Simulation summary

bare Cu(111), surface Cu atom (bonded to 9 Cu, and to Cl and Hf of the adsorbate; 0.1 Å above the adsorbate-free surface's top heavy atom; one of 3 alike) beside intact adsorbed HfCl4, coverage 1.14 per nm²; RPBE ΔSCF on r2SCAN+rVV10 geometries (remark: its lab check passed, but had no case like this); copper 2p3/2 electron binding energy below the Fermi level after calibration against a single experimental peak: 932.62 eV; E_B(Cu 2p3/2) − E_B(substrate Cu 2p3/2): -0.19 eV